r²SCAN predicts that cubic rubidium calcium fluoride has an E$_f$ of -3.7 eV per atom.
r²SCAN gives Mg$_3$B$_4$ (Immm) an E$_f$ of -0.1 eV per atom.